First-principles data

HfCoP (space group Pnma), (001) surface, ending in Co over P | r2SCAN meta-GGA | electron work function: 4.14 eV
anatase TiO2 (space group I41/amd), La on Ti's site | r²SCAN with HSE06 band edges | 0–0 transition energy for electron capture starting from charge state 0: 2.57 eV | E_rel (e⁻ capture at q = 0): 1.38 eV | average phonon energy ⟨ħω⟩ for electron trapping at a defect of charge 0: 52 meV | Huang–Rhys factor S (lower bound, electron capture, q = 0): 26.5 | classical nonradiative multiphonon (NMP) barrier for electron capture in charge state 0: 0.26 eV | luminescence band maximum for radiative capture of an electron by the defect with charge 0: 1.19 eV
Ca2Ga2O5 (space group Ima2), (010) slab, half a plane of O termination above O | r2SCAN meta-GGA | displacement of surface oxygen atoms away from the middle of the slab: -0.30 Å
BaSrAuGe2Si (space group Fmmm), (111) surface, ending in AuGe over BaSr | r2SCAN meta-GGA | displacement of surface gold atoms away from the middle of the slab: -0.47 Å | displacement of surface germanium atoms away from the middle of the slab: 0.02 Å
CoTeS (space group P3m1) | r²SCAN+rVV10 | minimum cobalt–sulfur bond distance d_min: 2.25 Å | minimum cobalt–tellurium bond distance d_min: 2.54 Å
W (space group Im-3m), vacancy-assisted diffusion of substitutional palladium on tungsten sites, bcc | r2SCAN meta-GGA | migration barrier in all three dimensions: 1.92 eV | energy of the highest saddle point for an impurity jump: 0.99 eV | activation energy of the diffusion coefficient: 4.94 eV | vacancy formation energy (E_vf): 3.67 eV | E_b (solute–vacancy, positive = attractive): 0.64 eV
CaP7 (space group P2_1/c), (10-1) slab, Ca termination above 2 P | r2SCAN meta-GGA | electron work function: 4.17 eV
Ta2Ru3Zn (space group P4/mmm), neutral V_Zn center, Zn-rich | r2SCAN meta-GGA | energy of formation: 1.95 eV
Bi2Cu2O2TeSe (space group P4mm), (101) slab, Bi termination above Cu | r2SCAN meta-GGA | electron work function: 3.55 eV
GeIrSe (space group P2_1), H_i center | r²SCAN with HSE06 band edges (remark: further charges may be stable) | number of unpaired electrons in the +1 charge state: 0.00 | number of unpaired electrons in the 0 charge state: 1
alpha-KErW2O8, neutral V_Er center, Er-rich | r2SCAN meta-GGA | ΔE_f without atomic relaxation: 17.80 eV | net magnetic moment change without the 4f contribution: 1 Bohr magnetons
Dy3CuGeSe7 (space group P6_3), Mg_Cu center, in the growth that favours it most | r²SCAN with HSE06 band edges | formation energy at the VBM for charge state +1: -0.24 eV | formation energy at the VBM for charge state 0: 1.77 eV
Cu5O4(PO4)2 (space group P-1), (100) surface, ending in O (out of 3 O) over O, half a plane of P, 2 O (out of 3 O) and O | r2SCAN meta-GGA | m_loc of the uppermost Cu sites: 0.01 Bohr magnetons
Si-I, (Au_Si + P_Si) complex | HSE06 hybrid DFT | ε(0/1+) − E_v: 0.28 eV | E_c − ε(0/1+): 0.86 eV | ε(1-/0) − E_v: 0.82 eV | E_c − ε(1-/0): 0.33 eV
MgTe (space group F-43m), Sb on Te's site | r²SCAN+rVV10 with HSE06 band edges | 0–0 transition energy for electron capture starting from charge state 0: 2.06 eV | E_rel (e⁻ capture at q = 0): 0.44 eV | average phonon energy ⟨ħω⟩ for electron trapping at a defect of charge 0: 29 meV | Huang–Rhys factor S (lower bound, electron capture, q = 0): 15.4 | classical nonradiative multiphonon (NMP) barrier for electron capture in charge state 0: 1.48 eV | luminescence band maximum for radiative capture of an electron by the defect with charge 0: 1.62 eV
Mn3C2 (space group R-3c), (10-11) slab, Mn termination above C, Mn and C | r2SCAN meta-GGA | specific surface energy: 2.40 J/m2